[r2SCAN+rVV10] Cs2BaCd2S4 (No. 12): abs(CQ) for Ba = 74.3 MHz, position of the highest-frequency peak in the barium NQR spectrum = 37.2 MHz, EFG tensor eigenvalue Vzz for Cd = -7.87 ×10²¹ V/m², cadmium electric field gradient (EFG) asymmetry parameter = 0.46